DFT results

| Crystal | System | Theory | Shortest Sc-Ir distance [Å] | Bader charge of the Sc solute [e] | Expansion normal to the boundary, relative to the clean one [Å] |
|---|---|---|---|---|---|
| Sc at the Σ5 (210)[001] symmetric tilt grain boundary in fcc Ir | substituting for Ir, 1.21 solute atoms per nm² | r²SCAN | 2.86 | 1.68 | 0.04 |